Relaxed structures from a DFT study of the gas-phase protolysis Ir(CH2CHCHCH2)Cp + N2H4 → Ir(CH2CHCHCH2)(NH2NH) + CpH

They can include metastable forms and fragments. Learned potentials proposed many of the starting structures.

A free molecule (4 C, 9 H, 1 Ir and 2 N atoms, singlet), relaxed in ωB97X-D3(BJ):
16
pbc="F F F"
Ir 0.191 0.139 0.377
C 0.151 -0.586 -1.581
H -0.542 0.018 -2.181
H 1.099 -0.793 -2.093
C -0.341 -1.613 -0.712
H 0.182 -2.561 -0.559
C -1.386 -1.231 0.192
H -1.603 -1.899 1.033
C -1.916 0.097 0.159
H -2.568 0.379 0.991
H -2.179 0.575 -0.792
N 0.923 1.562 1.552
H 0.78 2.545 1.343
N 2.032 1.049 0.791
H 2.43 1.666 0.093
H 2.749 0.652 1.386

The products' complex (9 C, 15 H, 1 Ir and 2 N atoms, singlet), relaxed in ωB97X-D3(BJ):
27
pbc="F F F"
Ir 0.099 -0.208 -0.601
C 1.245 -1.141 -2.135
H 2.341 -1.078 -2.114
H 0.829 -0.986 -3.138
C 0.645 -2.147 -1.279
H 1.217 -2.863 -0.682
C -0.775 -2.056 -1.144
H -1.291 -2.685 -0.411
C -1.449 -0.982 -1.834
H -2.496 -0.818 -1.558
H -1.247 -0.803 -2.896
C 0.248 0.073 2.478
H 0.943 -0.515 3.085
C 0.068 1.405 2.551
H 0.599 2.084 3.226
C -0.981 1.857 1.56
H -1.863 2.268 2.084
C -1.344 0.573 0.83
H -2.353 0.46 0.429
C -0.626 -0.508 1.428
H -1.01 -1.525 1.536
N 1.648 1.045 -0.058
H 2.577 0.892 -0.434
H 1.666 1.412 0.891
N 0.736 1.769 -0.892
H 1.183 1.832 -1.803
H -0.611 2.643 0.88
